Calculated properties

When the (010) surface of BaAs3 [P21/c] (7.8 Å film) is calculated with DFT-HSE06 (remark: doubtful: the gap is so narrow that the bands may be crossed or inverted), the theoretical smallest direct gap is 0.182 eV. We ran HSE03 on the (11-20) surface of BeZn3S2Se2 [R3m] (7.6 Å film) and found that its theoretical smallest direct gap is 3.350 eV. We ran HSE03 on Mg2CdZn2Te5 [I-4m2] and found that its theoretical smallest direct gap is 2.073 eV and its hole mass (harmonic mean over directions) is 0.349 m_e. When the (010) surface of GeSi5 [P21/m] (3.9 Å film, hydrogen-capped) is calculated with HSE03, the theoretical smallest direct gap is 2.677 eV. We ran DFT-HSE06 on the (110) surface of Pb2Ti3O8 [C2/m] (5.3 Å film) and found that its theoretical smallest direct gap is 4.331 eV. We ran mTASK on the (001) surface of CoPTe [P213] (11.5 Å film) and found that its theoretical smallest direct gap is 0.431 eV. When the (010) surface of Cd2HgO3 [Imm2] (16.2 Å film) is calculated with HISS+SOC, the theoretical smallest direct gap is 1.299 eV. We ran DFT-HSE06 on the (010) surface of Ag2SnSe3 [Fdd2] (6.4 Å film) and found that its theoretical smallest direct gap is 1.293 eV. When the (110) surface of vacancy-ordered double perovskite Rb2PdBr6 [Fm-3m] (14.6 Å film) is calculated with TASK, the theoretical smallest direct gap is 1.187 eV. When the (100) surface of KP [P212121] (15.0 Å film) is calculated with DFT-HSE06 (remark: doubtful: the gap is so narrow that the bands may be crossed or inverted), the theoretical smallest direct gap is 0.028 eV. We ran PBEsol+D3(BJ) on the (11-20) surface of BaZnGe [P63/mmc] (8.8 Å film) (remark: doubtful: the gap is so narrow that the bands may be crossed or inverted) and found that its theoretical smallest direct gap is 0.077 eV. We ran DFT-PBEsol on the (100) surface of LiCl2 [P-1] (17.5 Å film) and found that its theoretical smallest direct gap is 2.618 eV. When the (010) surface of Li2Ba2ZrS5 [C2/m] (8.0 Å film) is calculated with HISS+SOC, the theoretical smallest direct gap is 3.428 eV. We ran DFT-HSE06 on a thin (110)-oriented layer of KNa2Sb (about 8 Å thick, with Li for the outermost Na) and found that its theoretical smallest direct gap is 0.883 eV. When the (010) surface of MgCd4Se2Te3 [Cm] (8.9 Å film) is calculated with DFT-HSE06, the theoretical smallest direct gap is 2.390 eV. We ran HISS on a freestanding sheet of Hf2S3Se [P21/m] (2 layers) and found that its theoretical smallest direct gap is 2.066 eV.